the reaction HBr* → Br* + H* on Mo/N-terminated β-Mo2N(001); r2SCAN+rVV10//rev-vdW-DF2 (remark: not checked against measurements); ΔE_rxn (species adsorbed separately) -2.33 eV
monoanion [MoF3(OH)(H2O)2]⁻ in water solution, quartet state, octahedral geometry; B3LYP-D4/C-PCM with no outer waters; shortest bonded Mo–F distance 2.031 Å; longest Mo–F bond 2.053 Å; Mo–OH bond length 2.051 Å; shortest Mo–O(aqua) bond length 2.243 Å; greatest molybdenum–oxygen bond length to an aqua ligand 2.268 Å
bare amorphous InGaZnO4 substrate, Cl atom (bonded to Ta, and to Zn of the surface) of intact adsorbed TaCl5, 0.86 nm⁻² coverage; r2SCAN on r2SCAN+rVV10 geometries (remark: one small patch, and a learned potential made the glass; partly dissociated, with a bond stretched by over 18%; a bond of the surface opens); ground-state q_Bader(Cl) -0.64 e; final-state partial charge on Cl from Bader analysis, including the charge of the core hole 0.02 e; increase in the adsorbate's Bader electron population with the core hole (an overestimate of the charge transfer) 0.18
elementary step CHNH2* + * → CNH2* + H* on TaSi2(10-12) with Si termination; r2SCAN+rVV10//rev-vdW-DF2 (remark: not checked against measurements; the surface itself rearranges); ΔE_rxn (species adsorbed separately) -0.03 eV
one Na atom on free-standing monolayer 1H-NbS2 with one S vacancy in the upper face; RPBE on rev-vdW-DF2 geometries (remark: not checked against measurements); penetration barrier from above, relative to the landing site 4.14 eV; through-layer migration barrier for an atom landing on the lower face, relative to its landing site 4.26 eV
gas-phase reaction WOF4(AsH3) → WOF4 + AsH3; ωB97M(2)//PBE0-D3(BJ) (remark: this method missed its lab check); ΔH_diss(298 K) of the bond 39.2 kJ mol⁻¹
the gas-phase dissociative electron attachment e⁻ + HfCl3(dmp) → HfCl2(dmp)⁻ + Cl, dmp: 3-dimethylaminopropyl; ωB97M-V//ωB97X-D3(BJ) (remark: not checked against measurements); thermodynamic threshold (T = 0 K) 4.85 eV
Ga2O3 (amorphous), O atom (bonded to 3 Ga at 1.87 to 1.97 Å) (the 2nd highest in coupling of 3 such), quenched, defect-free, sample ID 2; r2SCAN with semicore states (remark: such values missed their lab check; a learned potential made the glass); C_Q (e²qQ/h) of ¹⁷O 5.96 MHz
surface reaction CH2NH_ads → CHNH_ads + H_ads on single-crystal Mo(111); RPBE//rev-vdW-DF2; E_TS − E_IS, with the adsorbed reactant as initial state 0.60 eV; energy of the activated complex relative to the reactant in the gas phase -1.00 eV
layered hexagonal phase of AlN containing lithium at 4.17% and vanadium at 4.17% of the cation sites, constrained to stay flat, σ = 0, single SQS configuration, Al44Li2V2N48; DFT (LDA) (remark: not checked against measurements); lattice parameter a 3.278 Å; c-axis lattice parameter 4.113 Å
a-InGaO (In:Ga = 1:1), O atom (bonded to 3 Ga; 3.23 Å from the defect) at an O vacancy holding one H (charge +1; as H on metal; the missing O was bonded to 2 In and 2 Ga; nearest metals In at 2.2 Å, Ga at 2.4 Å, Ga at 2.4 Å, In at 2.8 Å and Ga at 3.4 Å); LAK on r2SCAN geometries (remark: such values missed their lab check; a learned potential made the glass); C_Q (e²qQ/h) of ¹⁷O 4.86 MHz
NiSi2 (Fm-3m), randomly placed Si atoms on Ni sites, 12.1 per 100 lattice sites, or 36% of the Ni sites; DFT-PBEsol (remark: the lattice partly rebuilt itself on relaxing; a cell changed shape, which a film might not allow); RMS atomic displacement from lattice sites 0.49 Å; largest principal strain against the perfect crystal at equal volume (in any cell, uncertain by up to 2 points) 10.8 %
R3m phase of InGaZnO4 with antimony impurities occupying 6.25% of the gallium lattice sites (7.7×10²⁰ per cm³), layered Ga/Zn ordering, periodically repeated neutral impurities, r2SCAN lattice of the pure host crystal, spin-orbit coupling not included; DFT (r2SCAN) (remark: not checked against measurements); host-core-aligned shift of the valence band maximum (VBM) with doping 0.000 eV; VBM spectral weight 98 %; Sb character of the VBM 0.1 %
hydroxylated HfO2 (monoclinic) (-111), 2.3 terminal + 2.3 bridging OH/nm^2, reaction O-H* + O-Hf(C5H5)(NMe2)2* → (O)2Hf(C5H5)(NMe2)* + HNMe2 (later ligand exchange; following O-H* + HfCp(NMe2)3 → O-Hf(C5H5)(NMe2)2* + HNMe2; the grafted Hf is bonded to two O of the surface), A = 1.31 nm² per surface cell; transition-state theory on HSE06-D3(BJ)//r2SCAN+rVV10 (remark: r2SCAN+rVV10 missed its lab check on barriers; a higher saddle may lie on the way); log k (base 10, s⁻¹), 100 °C 2.4; log k (base 10, s⁻¹), 200 °C 4.8; log k (base 10, s⁻¹), 300 °C 6.3; log k (base 10, s⁻¹), 400 °C 7.4
elementary step SiFN(CH3)2* + * → SiN(CH3)2* + F* on Mo3Si(110) with Si termination; rev-vdW-DF2; Si-F bond length in the transition state (breaking bond) 2.02 Å; magnitude of the imaginary vibrational wavenumber at the saddle point, slab kept rigid 147 cm^-1; net QTAIM charge on the adsorbate in the transition state -0.84 e; ZPE correction to the forward barrier -0.04 eV
a-Si3N4 surface at coverages of 4.3 nm⁻² for NH2 and 4.3 nm⁻² for NH, F atom (bonded to Cl; accepting an H bond from N; one of 3 alike) of intact adsorbed ClF3, 0.86 nm⁻² coverage; r2SCAN+rVV10 (remark: one small patch, and a learned potential made the glass; the surface is metastable, as it has a lower form; at best metastable, as a reacted form is lower); length of the F–Cl bond 1.81 Å; H-to-acceptor distance in the hydrogen bond received from nitrogen 1.96 Å; height relative to the topmost heavy atom of the surface before adsorption 1.0 Å
clean (110) surface of tungsten, surface W atom (bonded to 10 W, and to Cl of the adsorbate; level with the adsorbate-free surface's top heavy atom; one of 3 alike) beside reacted SiMe3Cl (split into C3H9Si (on W) and Cl (on W)), 0.88 nm⁻² coverage; r2SCAN on r2SCAN+rVV10 geometries (remark: other products may be lower); ground-state q_Bader(W) 0.09 e; final-state partial charge on W from Bader analysis, including the charge of the core hole -0.47 e
the gas-phase reaction YCl3(SMe2) → YCl3 + Me2S; r2SCAN-D4//PBE0-D3(BJ) (remark: not checked against measurements); ΔH_diss(298 K) of the bond 122.2 kJ mol⁻¹
bare platinum(111), MoCl5 adsorbed on a full inhibitor layer of acetylacetone (enol) (bound by Hacac → C5H7O2* + ½ H2; 2.4 per nm²), A = 1.67 nm² per cell; r2SCAN+rVV10; shortest chlorine–hydrogen distance, from the molecule to an inhibitor 2.49 Å; closest approach of the molecule's Cl to any surface Pt atom 2.56 Å; shortest molybdenum–oxygen distance, from the molecule to an inhibitor 2.11 Å; h(Mo) of the precursor above the uppermost heavy atom of the unperturbed layer 1.5 Å; sum of the Bader net atomic charges over the adsorbed molecule -0.67 e
a-InZnO (In:Zn = 1:2), H atom (neighbours Zn at 1.60 Å (which has 3 O), In at 1.96 Å (5 O); nearest O at 2.39 and 2.46 Å) at interstitial H (charge -1; as H on metal; nearest metals Zn at 1.6 Å, In at 2.0 Å, Zn at 2.3 Å, Zn at 2.8 Å and In at 3.3 Å); HSE06 on r2SCAN geometries (remark: such values missed their lab check, which had only other elements; a learned potential made the glass; usually not the lowest form at this charge); electric quadrupole coupling constant C_Q of the ²H nucleus 0.066 MHz; electric-field-gradient (EFG) asymmetry η 0.38
CO adsorbed on bare Ta(110), coverage 0.81 per nm², intact; r2SCAN+rVV10; surface deformation energy 0.20 eV; adsorbate distortion energy 1.94 eV; adsorbate-surface interaction energy relative to the deformed fragments -5.51 eV; dispersion component of the adsorption energy from the nonlocal correlation functional -0.20 eV; change in zero-point energy upon adsorption 0.06 eV; largest harmonic wavenumber of the adsorbed species 1098 cm^-1
the gas-phase ion-pair formation e⁻ + CoI(CO)3 → Co(CO)3⁺ + I⁻ + e⁻; PBE0-D3(BJ)//ωB97X-D3(BJ) (remark: not checked against measurements; a ground state's spin is unsure); thermodynamic threshold (T = 0 K) 6.67 eV
reaction Ti(CH3CH(CH3)O)2* + H* → Ti(CH3CH(CH3)O)* + CH3CH(CH3)OH* on Al-terminated γ-TiAl(110); rev-vdW-DF2 (remark: the saddle is only one stage's, and another may be higher; DFT didn't follow the whole path); Ti-O bond length in the transition state (breaking bond) 3.25 Å; d(O–H) at the transition state for the incipient bond 0.98 Å; magnitude of the imaginary vibrational wavenumber at the saddle point, slab kept rigid 34 cm^-1; net QTAIM charge on the adsorbate in the transition state -0.14 e; ZPE correction to the forward barrier 0.10 eV
Si(111) terminated with 1 ML Cl (one per top Si atom) and carrying an extra 3.5 Cl/nm², removal of one surface atom as SiCl4(g), surface area of 1.15 nm² per cell; HSE06//r2SCAN+rVV10 (remark: not checked against measurements; a rebuilt layer, which a real surface needn't reach; an upper bound); ΔE_removal at the most favorable site found, with any ligands drawn from the surface 0.67 eV